First-principles data

Q: What does PBEsol give for Cu4AlGa2BS8 in C2 (-1.5% biaxial strain in the (001) plane, other dimensions held)?
A: The average in-plane stress (tensile positive) is -3.601 GPa.

Q: What does PET-OMAD-S (machine-learned potential) give for Hg2Cd3S5 in Imm2?
A: The lowest zone-center optical phonon frequency (negative if imaginary) is 22.70 1/cm.

Task: estimate the EAM (force field) result for NiCu4 in I4/mmm.
Answer: lowest zone-center optical phonon frequency (negative if imaginary) 104.4 1/cm

Q: What does r2SCAN give for RhSbS in Pmn21 (+0.75% uniaxial deformation along [100])?
A: The maximum distance from Sb to its first-shell neighbors is 2.569 Å and the ⟨ε⊥⟩ is -0.233 %.

Q: What does PBEsol+DMFT give for NiMnCoFe3 in P4mm ((001) in-plane biaxial strain of +0.8%)?
A: The maximum dynamically screened moment of a d shell in the paramagnetic state is 2.333 Bohr magnetons and the max. d-shell μ_inst is 2.631 Bohr magnetons.

Task: estimate the PET-OMat-S (machine-learned potential) result for LuLaO3 in P3m1 ((11-20) in-plane biaxial strain of +0.8%).
Answer: strain energy per atom 0.719 meV/atom and average in-plane stress (tensile positive) 0.991 GPa

Q: What does r2SCAN give for Mg3As2O8 in Cmce?
A: The formation energy is -2.27 eV atom⁻¹.
Experiment gives Mg3As2O8 (phase not stated) a formation enthalpy of -3059.8 kJ/mol (single crystal, 298.15 K).

Task: estimate the PBEsol result for Co5Fe2 in Immm.
Answer: cell length a 2.471 Å, lattice parameter b 3.479 Å, c-axis lattice parameter 17.34 Å, volumetric mass density 9.053 g/cm³ and average nearest-neighbor distance ⟨dNN⟩ 2.453 Å

Q: What does r²SCAN+rVV10 give for Al2PtRh2IrMn2 in P-4m2 (P-4m2 site ordering, fraction of unlike pairs = 33%)?
A: The V/N is 13.7 Å3/atom.

Task: estimate the HSE06 result for LiICl2 in P63/mmc (P = 1 GPa).
Answer: CBM effective mass 0.51 m_0

Task: estimate the SCAN+rVV10 result for zincite (ZnO).
Answer: computed minimum direct energy gap 1.135 eV
Measurements on it find a band gap of 3.34 eV.

Q: What does rev-vdW-DF2 give for Ti2HfTe6 in P-31m ((0001) in-plane biaxial strain of +2.4%) (remark: doubtful: the average over energy may be far from the value at the Fermi level itself, and can even change the other way)?
A: The mean density of states in a window of roughly ±0.2 eV centred on EF is 0.500 states/eV per atom.